PBEsol on HSE06 geometries gives Fe on Ga's site next to In on Ga's site in wurtzite GaN [P63mc] (charge 0, spin 5/2, about Cs symmetry, nucleus: Ga with 4 N at 1.94 to 1.96 Å, 3.19 Å from the atom with the most spin, mean of 2 alike) (remark: the isotropic part lacks core polarization) an isotropic hyperfine parameter a(⁶⁹Ga) of 9.81 MHz and a b(⁶⁹Ga) (axial hf term, A∥ = a + 2b) of 1.21 MHz.